Simulation summary

Formula & Symmetry & Method & Result \\
\hline
Ba2Cd(BO3)2 & R-3m & DFT-r2SCAN & D_calc 5.61 g/cm³; E_compound − E_competing phases 8 meV/atom; energy of cohesion 5.83 eV per atom \\
LiSrSb & Pnma, #62 & HSEsol & theoretical E_g 1.12 eV \\
RbFeF3 & P4/mmm, #123 & r2SCAN+rVV10 & D_calc 4.62 g/cm³; E_compound − E_competing phases 8 meV/atom; energy of cohesion 4.40 eV per atom \\
CuCrO4 & Cmcm, #63 & r2SCAN+U & D_calc 4.28 g/cm³ \\
GaZrSe3 & P3m1, #156 & r2SCAN+rVV10 & ΔE_f -1.21 eV per atom \\
NaHoS2 & R-3m & DFT-r2SCAN & D_calc 4.70 g/cm³; E_compound − E_competing phases -167 meV/atom \\
ScHf2B5C & Amm2, #38 & DFT-r2SCAN & theoretical E_g 0.00 eV \\
CaFe2Cr3O8 & R-3m, #166 & DFT-r2SCAN & net spin moment 0.00 μB per atom \\
LuCu5S4 & Pmn21, #31 & DFT-r2SCAN & volume per atom 17.3 Å³ per atom \\
ReB2-type OsB2 & - & DFT-r2SCAN & ΔE_f -0.22 eV per atom \\
Rb2O2 & P-62m, #189 & DFT-r2SCAN & net spin moment 0.00 μB per atom \\
AgScSn2S6 & C2/m, #12 & DFT-r2SCAN & volume per atom 22.4 Å³ per atom \\
FeNb2S4 & Pc, #7 & r2SCAN+rVV10 & maximum magnetic moment on an individual atom 3.17 μ_B; magnetization 0.00 T; energy of the lowest non-ferromagnetic order relative to the ferromagnetic state -36 meV per magnetic atom \\
Na8Ag2Hg2S7 & Fmm2 & DFT-r2SCAN & volume per atom 23.2 Å³ per atom \\
Si3H3OBr7·2H2O & P1, #1 & r2SCAN+D4 & volume per atom 22.1 Å³ per atom \\
Ta3W5Ni2 & P4mm, #99 & DFT-PBE & volume per atom 15.7 Å³ per atom \\